DFT results

oxygen vacancy near the a-Al2O3/a-SiO2 interface, 6.1 Å into the amorphous SiO2 from interface 1, total charge 0, reaction: among the atoms of Si-Si + a free H atom, a step that forms Si-H by RPBE (remark: one path at one site in one model; a more direct path may be much lower; may include a change elsewhere in the stack; the start is hardly a minimum; not checked against measurements) -> Ea,fwd 0.09 eV